Calculated properties

(101) surface of α-cristobalite SiO2 with 4.9 Q³ silanols/nm², gain peak (mostly the rock of CH3 bonded to N) in the infrared difference spectrum (after less before, reacting groups only, field normal to the surface, 20 cm-1 line width) of the step Al-O-H* + Hf(NMe2)4 → Al-O-Hf(NMe2)3* + HNMe2 (earlier: AlMe3 monomer binds at O-H and loses Me as CH4, then H2O replaces the grafted group's Me with OH, releasing CH4 (twice)), 1.6 nm² supercell | r²SCAN+rVV10 (remark: such values missed their lab check in r2SCAN+rVV10; the product may have lower forms) | harmonic wavenumber 1280 cm-1